{"formula": "Rh₂ZnGe", "sg": "No. 123", "case": "(110) surface, d_slab = 8.5 Å", "xc": "HSE06 hybrid DFT", "E_vac − E_F [eV]": 4.73}
{"formula": "NiPt", "sg": "No. 10", "case": "neutral vacant Pt site (site 2 of 3), simulation box of 36 atoms", "xc": "v2-sregTM", "electronic density of states near the Fermi level (within about 0.4 eV) [states/eV per atom]": 1.192, "spin polarization around the Fermi energy [%]": -47.18, "total magnetic moment per cell [Bohr magnetons]": 19.19, "highest spin moment of any atom [Bohr magnetons]": 0.864}
{"formula": "TiSn2TaSe3S5", "sg": "Pm", "xc": "rev-vdW-DF2", "formation energy [eV per atom]": -0.77}
{"formula": "Cu₃Sn", "sg": "No. 139", "case": "Au-on-Cu substitution (site 2 of 2), 1 in every 24 substituted", "xc": "r2SCAN meta-GGA", "substitutional energy [eV]": 0.03}
{"formula": "B₆PAs₃Sb₂", "sg": "No. 156", "case": "Si-on-As substitution (site 1 of 3), 1 in every 12 substituted", "xc": "BEEF-vdW", "calculated largest spacing between adjacent energy levels near the Fermi level [eV]": 0.642, "calculated E_LUMO − E_HOMO [eV]": 0.000}
{"formula": "scandium thiophosphate", "sg": "No. 2", "case": "atomically thin sheet, N = 2 layers", "xc": "HSE06+D3", "cleavage energy E_cl [J/m2]": 0.20}
{"formula": "La₂AgGa₂", "sg": "No. 127", "case": "(100) surface, d_slab = 7.1 Å", "xc": "MS-B86bl", "electronic density of states near the Fermi level (within about 0.2 eV) [states/eV per atom]": 1.111}
{"formula": "BeHgZn2S4", "sg": "R3m", "case": "(11-20) surface, 7.5 Å film", "xc": "HSE06 hybrid DFT", "calculated E_g [eV]": 2.95}